Simulation summary

An ultrathin sheet of Bi2Sb2Se2STe3 was studied in DFT-HSE06 (remark: doubtful: it includes the strain energy of another functional's geometry), where its mixing energy relative to isostructural Bi2Sb2Se3Te3 and Bi2Sb2S3Te3 sheets equals -1.995 meV atom⁻¹.